Computed values

* gaseous WF5(NCO)⁻, doublet, anion of: pentafluoro(isocyanato)tungsten: ωB97X-D3(BJ) Hirshfeld charge on W 0.72 e, minimum Hirshfeld charge on a single F atom -0.29 e, most positive Hirshfeld charge on a single F atom -0.22 e, Hirshfeld charge on the isocyanato ligand -0.42 e, W Hirshfeld spin population 0.76, minimum Hirshfeld atomic spin population ρ_s(F) 0.00